Simulation summary

## Ag3 Al1 Sr2 Zn4 in P-4m2
r²SCAN results
plasma frequency: 4.92 eV
rms Fermi velocity: 6.11 ×10⁵ m/s
resistivity times mean free path: 13.9 ×10⁻¹⁶ Ω m²
lowest plasma frequency: 3.94 eV
highest plasma frequency: 5.35 eV
resistivity times mean free path along best axis: 11.6 ×10⁻¹⁶ Ω m²

## Ag1 Mg2 Sn1 in P4/mmm
r²SCAN results
plasma frequency: 8.48 eV
rms Fermi velocity: 13.2 ×10⁵ m/s
resistivity times mean free path: 9.58 ×10⁻¹⁶ Ω m²
lowest plasma frequency: 8.19 eV
highest plasma frequency: 8.62 eV
resistivity times mean free path along best axis: 9.40 ×10⁻¹⁶ Ω m²

## Sn7 Zr10 in P-31m
r²SCAN results
plasma frequency: 2.17 eV
rms Fermi velocity: 2.74 ×10⁵ m/s
resistivity times mean free path: 30.8 ×10⁻¹⁶ Ω m²
lowest plasma frequency: 1.60 eV
highest plasma frequency: 2.99 eV
resistivity times mean free path along best axis: 17.7 ×10⁻¹⁶ Ω m²

## Ga1 Nb1 Pd6 in P4/mmm
r²SCAN results
plasma frequency: 2.45 eV
rms Fermi velocity: 4.21 ×10⁵ m/s
resistivity times mean free path: 38.7 ×10⁻¹⁶ Ω m²
lowest plasma frequency: 2.40 eV
highest plasma frequency: 2.47 eV
resistivity times mean free path along best axis: 38.1 ×10⁻¹⁶ Ω m²

## Sc2CuSi3 in Fmmm
r²SCAN results
plasma frequency: 3.10 eV
rms Fermi velocity: 4.56 ×10⁵ m/s
resistivity times mean free path: 24.8 ×10⁻¹⁶ Ω m²
lowest plasma frequency: 2.87 eV
highest plasma frequency: 3.36 eV
resistivity times mean free path along best axis: 21.2 ×10⁻¹⁶ Ω m²

## Ti5Mn4Rh in P4/mmm
r²SCAN results
plasma frequency: 3.36 eV
rms Fermi velocity: 2.93 ×10⁵ m/s
resistivity times mean free path: 14.5 ×10⁻¹⁶ Ω m²
lowest plasma frequency: 1.59 eV
highest plasma frequency: 3.95 eV
resistivity times mean free path along best axis: 10.4 ×10⁻¹⁶ Ω m²

## LaNiRhGe2 in P4/nmm
r²SCAN results
plasma frequency: 3.67 eV
rms Fermi velocity: 4.90 ×10⁵ m/s
resistivity times mean free path: 18.3 ×10⁻¹⁶ Ω m²
lowest plasma frequency: 1.95 eV
highest plasma frequency: 4.28 eV
resistivity times mean free path along best axis: 13.4 ×10⁻¹⁶ Ω m²

## Au7 Ca2 Sn2 in C2/m
r²SCAN results
plasma frequency: 4.67 eV
rms Fermi velocity: 6.56 ×10⁵ m/s
resistivity times mean free path: 16.3 ×10⁻¹⁶ Ω m²
lowest plasma frequency: 4.06 eV
highest plasma frequency: 5.29 eV
resistivity times mean free path along best axis: 13.2 ×10⁻¹⁶ Ω m²

## Ca5Mg4Ga in P4/mmm
r²SCAN results
plasma frequency: 4.85 eV
rms Fermi velocity: 6.10 ×10⁵ m/s
resistivity times mean free path: 13.8 ×10⁻¹⁶ Ω m²
lowest plasma frequency: 4.49 eV
highest plasma frequency: 5.02 eV
resistivity times mean free path along best axis: 13.1 ×10⁻¹⁶ Ω m²

## Pt1 Ru6 V5 in Immm
r²SCAN results
plasma frequency: 2.63 eV
rms Fermi velocity: 2.26 ×10⁵ m/s
resistivity times mean free path: 18.8 ×10⁻¹⁶ Ω m²
lowest plasma frequency: 2.19 eV
highest plasma frequency: 3.06 eV
resistivity times mean free path along best axis: 14.7 ×10⁻¹⁶ Ω m²

## Ag2 As1 Se4 Tl1 in I222
r2SCAN+rVV10 results
plasma frequency: 0.24 eV
rms Fermi velocity: 1.87 ×10⁵ m/s
lowest plasma frequency: 0.22 eV
highest plasma frequency: 0.25 eV

## Ag1 Al4 Ba2 In3 in P-4m2
r²SCAN results
plasma frequency: 3.57 eV
rms Fermi velocity: 6.04 ×10⁵ m/s
resistivity times mean free path: 25.0 ×10⁻¹⁶ Ω m²
lowest plasma frequency: 2.35 eV
highest plasma frequency: 4.05 eV
resistivity times mean free path along best axis: 20.1 ×10⁻¹⁶ Ω m²

## Ir4 Sc1 Zr3 in Pmmm
r²SCAN results
plasma frequency: 5.42 eV
rms Fermi velocity: 5.13 ×10⁵ m/s
resistivity times mean free path: 9.36 ×10⁻¹⁶ Ω m²
lowest plasma frequency: 4.30 eV
highest plasma frequency: 6.83 eV
resistivity times mean free path along best axis: 5.86 ×10⁻¹⁶ Ω m²

## BaSrPd2P2 in P-3m1
r²SCAN results
plasma frequency: 4.58 eV
rms Fermi velocity: 6.12 ×10⁵ m/s
resistivity times mean free path: 18.1 ×10⁻¹⁶ Ω m²
lowest plasma frequency: 0.81 eV
highest plasma frequency: 5.58 eV
resistivity times mean free path along best axis: 12.4 ×10⁻¹⁶ Ω m²

## LaYAu2Ge2 in P3m1
r²SCAN results
plasma frequency: 1.34 eV
rms Fermi velocity: 2.94 ×10⁵ m/s
resistivity times mean free path: 97.5 ×10⁻¹⁶ Ω m²
lowest plasma frequency: 1.08 eV
highest plasma frequency: 1.46 eV
resistivity times mean free path along best axis: 88.2 ×10⁻¹⁶ Ω m²

## Ir2 Mg1 Sr2 in C2/c
r²SCAN results
plasma frequency: 2.55 eV
rms Fermi velocity: 3.52 ×10⁵ m/s
resistivity times mean free path: 29.4 ×10⁻¹⁶ Ω m²
lowest plasma frequency: 1.58 eV
highest plasma frequency: 3.31 eV
resistivity times mean free path along best axis: 19.1 ×10⁻¹⁶ Ω m²

## NbIn in P21/m
r²SCAN results
plasma frequency: 3.26 eV
rms Fermi velocity: 4.93 ×10⁵ m/s
resistivity times mean free path: 23.8 ×10⁻¹⁶ Ω m²
lowest plasma frequency: 2.49 eV
highest plasma frequency: 3.65 eV
resistivity times mean free path along best axis: 18.1 ×10⁻¹⁶ Ω m²

## RhIr2Sn4 in R-3m
r²SCAN results
plasma frequency: 5.18 eV
rms Fermi velocity: 7.58 ×10⁵ m/s
resistivity times mean free path: 14.7 ×10⁻¹⁶ Ω m²
lowest plasma frequency: 2.86 eV
highest plasma frequency: 6.02 eV
resistivity times mean free path along best axis: 10.9 ×10⁻¹⁶ Ω m²

## Nb1 P1 Tc1 in Pnma
r²SCAN results
plasma frequency: 3.17 eV
rms Fermi velocity: 2.91 ×10⁵ m/s
resistivity times mean free path: 15.5 ×10⁻¹⁶ Ω m²
lowest plasma frequency: 2.76 eV
highest plasma frequency: 3.55 eV
resistivity times mean free path along best axis: 13.0 ×10⁻¹⁶ Ω m²

## Au9 Zn4 in I4/m
r²SCAN results
plasma frequency: 7.49 eV
rms Fermi velocity: 11.2 ×10⁵ m/s
resistivity times mean free path: 10.3 ×10⁻¹⁶ Ω m²
lowest plasma frequency: 7.29 eV
highest plasma frequency: 7.87 eV
resistivity times mean free path along best axis: 9.32 ×10⁻¹⁶ Ω m²

## Au5 In1 K3 in Imma
r²SCAN results
plasma frequency: 2.52 eV
rms Fermi velocity: 4.42 ×10⁵ m/s
resistivity times mean free path: 39.5 ×10⁻¹⁶ Ω m²
lowest plasma frequency: 1.94 eV
highest plasma frequency: 3.29 eV
resistivity times mean free path along best axis: 27.2 ×10⁻¹⁶ Ω m²

## Hf1 Ir2 Mg1 in Fm-3m
r²SCAN results
plasma frequency: 1.55 eV
rms Fermi velocity: 5.34 ×10⁵ m/s
resistivity times mean free path: 114 ×10⁻¹⁶ Ω m²

## K2 Np1 Pa1 Se4 in P2/m
r2SCAN+rVV10 results
plasma frequency: 1.00 eV
rms Fermi velocity: 1.93 ×10⁵ m/s
resistivity times mean free path: 101 ×10⁻¹⁶ Ω m²
lowest plasma frequency: 0.68 eV
highest plasma frequency: 1.28 eV
resistivity times mean free path along best axis: 67.0 ×10⁻¹⁶ Ω m²

## Cu1 Ni15 Ti4 in P4/mmm
r²SCAN results
plasma frequency: 2.57 eV
rms Fermi velocity: 2.96 ×10⁵ m/s
resistivity times mean free path: 26.1 ×10⁻¹⁶ Ω m²
lowest plasma frequency: 1.88 eV
highest plasma frequency: 2.86 eV
resistivity times mean free path along best axis: 19.8 ×10⁻¹⁶ Ω m²